Calculated properties

## rhombohedral CaTlSCl (R3m, rhombohedral), sheet, 2 monolayers
HSE06+BSE results
binding energy E_b of the lowest-energy direct exciton: 0.474 eV

## hexagonal KCuTe (P-6m2, hexagonal), (11-20) facet, thickness t = 15.4 Å
SevenNet-l3i5 (machine-learned potential) results
surface formation energy: 0.33 J/m²

## PbSe2 (Pa-3), Bi substituting for Se, 1 in 16
DFT (PBEsol) results
substitution energy: 0.76 eV

## WMoSeTe3 (Pm), Bi substituting for Te (site 3 of 6), 16.7% Bi
rev-vdW-DF2 results
mean density of states in a window of roughly ±0.4 eV centred on E_F: 0.444 states/eV per atom